Within PBEsol on r2SCAN geometries, Be migration by the vacancy mechanism in Ti (P63/mmc) (on Ti's site, paired with a vacancy of Ti) (remark: not checked against measurements) is found to have a migration barrier (within the (001) plane) of 0.99 eV, a upper bound on the migration barrier (in all three dimensions) of 1.17 eV, a top of the highest hop in which the guest moves (above the lowest guest-vacancy pair) of 0.99 eV and a solute-vacancy binding energy (positive if they attract) of 0.01 eV.
Within DFT (r2SCAN), vacancy-assisted Ag migration in VN (P-6m2) (substitutional on the N site, paired with V_N) (remark: not checked against measurements; an upper bound; activation energies built on it missed their lab check) is found to have a migration barrier (within the (001) plane) of 3.42 eV, a upper bound on the migration barrier (in all three dimensions) of 3.90 eV and a top of the highest hop in which the guest moves (above the lowest guest-vacancy pair) of 1.35 eV.
Vacancy-assisted Ni migration in TiSi<sub>2</sub> (Cmcm) (on the Ti site, paired with a V_Ti, axes a < c < b) was studied in DFT (r2SCAN) (remark: not checked against measurements; activation energies built on it missed their lab check), where its migration barrier (along [100]) equals 3.87 eV, its upper bound on the migration barrier (within the (010) plane) equals 4.26 eV, its upper bound on the migration barrier (in all three dimensions) equals 5.71 eV and its top of the highest hop in which the guest moves (above the lowest guest-vacancy pair) equals 3.87 eV.
Within DFT (r2SCAN), vacancy-assisted Sb migration in Rh (Fm-3m) (substitutional on the Rh site, paired with V_Rh) (remark: not checked against measurements) is found to have a migration barrier (in all three dimensions) of 1.97 eV, a top of the highest hop in which the guest moves (above the lowest guest-vacancy pair) of 0.91 eV and a solute-vacancy binding energy (positive if they attract) of 0.43 eV.
Within PBEsol on r2SCAN geometries, vacancy-assisted Hf migration in RuSi (Pm-3m) (substitutional on the Si site, paired with V_Si) (remark: not checked against measurements; activation energies built on it missed their lab check) is found to have a migration barrier (in all three dimensions) of 3.86 eV and a top of the highest hop in which the guest moves (above the lowest guest-vacancy pair) of 3.86 eV.
Within PBEsol on r2SCAN geometries, vacancy-assisted Y migration in Mo (Im-3m) (substitutional on the Mo site, paired with V_Mo) (remark: not checked against measurements) is found to have a migration barrier (in all three dimensions) of 1.58 eV, a top of the highest hop in which the guest moves (above the lowest guest-vacancy pair) of 0.31 eV and a solute-vacancy binding energy (positive if they attract) of 0.55 eV.
Within optB86b-vdW on r2SCAN geometries, vacancy-assisted Si migration in NbC (Fm-3m) (substitutional on the C site, paired with V_C) (remark: not checked against measurements; activation energies built on it missed their lab check) is found to have a migration barrier (in all three dimensions) of 2.48 eV and a top of the highest hop in which the guest moves (above the lowest guest-vacancy pair) of 2.48 eV.
Within DFT (r2SCAN), Ti migration by the interstitial mechanism in Mo3Si (Pm-3n) (remark: not checked against measurements) is found to have a migration barrier (in all three dimensions) of 1.00 eV, a solution energy at the highest saddle (against bulk Ti) of 7.64 eV, an energy of the true interstitial above the lowest form, where it takes a host atom's site of 0.11 eV and a migration barrier as a true interstitial, never resting on a host atom's site of 0.89 eV.
Interstitial Ni (Ni<sub>i</sub>) diffusion in Ta (P4<sub>2</sub>/mnm) was studied in optB86b-vdW on r2SCAN geometries (remark: not checked against measurements; a lower path may be missing; activation energies built on it missed their lab check), where its migration barrier (along [001]) equals 1.01 eV and its upper bound on the migration barrier (in all three dimensions) equals 1.03 eV.
Within DFT (r2SCAN), interstitial In (In<sub>i</sub>) diffusion in TaN (P-62m) (remark: not checked against measurements) is found to have a migration barrier (along [001]) of 2.85 eV and a migration barrier (in all three dimensions) of 3.22 eV.
Vacancy-assisted Pd migration in OsAl (Pm-3m) (substitutional on the Os site, paired with V_Os) was studied in RPBE on r2SCAN geometries (remark: not checked against measurements; an upper bound; activation energies built on it missed their lab check), where its migration barrier (in all three dimensions) equals 2.88 eV and its top of the highest hop in which the guest moves (above the lowest guest-vacancy pair) equals 1.98 eV.
Within DFT (PBEsol), diffusion of the Si vacancy along the coincidence interface of B20 CoSi(001) with bcc Ta(110) (6:15 coincidence cell, rotation angle 1°, Ta strained by 2.7% and -3.2%) (remark: the same calculation in r2SCAN missed its lab check; an idealized interface; not relaxed in its magnetic state; the interface was relaxed in a higher electronic state) is found to have a migration barrier (along [100]) of 1.98 eV, a migration barrier (along [010]) of 2.06 eV, a migration barrier in the easiest direction minus the bulk's of 0.95 eV and a migration barrier in the easiest direction minus the bulk's, plus the segregation energy of -0.58 eV.
diffusion of the pair of substitutional Cu and a vacancy on N sites along the Σ13 (510)[001] symmetric tilt grain boundary in rock-salt TiN was studied in RPBE (remark: not checked against measurements), where its migration barrier (along [001]) equals 2.55 eV.
Within DFT (r2SCAN), diffusion of the pair of substitutional Mg and a vacancy on Ni sites in bulk CsCl-type NiAl (remark: not checked against measurements) is found to have a migration barrier of 2.84 eV.
diffusion of the interstitial H along the coincidence interface of Si-terminated NiSi2(111) with Ti-terminated TiN(111) (7:12 lattice match, 10.9° rotation, strains of -2.8% and -2.8% in TiN) was studied in DFT (r2SCAN) (remark: this method missed its lab check; an idealized interface), where its migration barrier (along [-101]) equals 1.12 eV, its migration barrier (along [1-21]) equals 1.12 eV, its migration barrier in the easiest direction minus the bulk's equals 0.84 eV and its migration barrier in the easiest direction minus the bulk's, plus the segregation energy equals -1.22 eV.
Vacancy-assisted Nb migration in Ti<sub>2</sub>N (P4<sub>2</sub>/mnm) (substitutional on the Ti site, paired with V_Ti) was studied in DFT (r2SCAN) (remark: not checked against measurements; activation energies built on it missed their lab check), where its migration barrier (in all three dimensions) equals 2.88 eV and its top of the highest hop in which the guest moves (above the lowest guest-vacancy pair) equals 2.88 eV.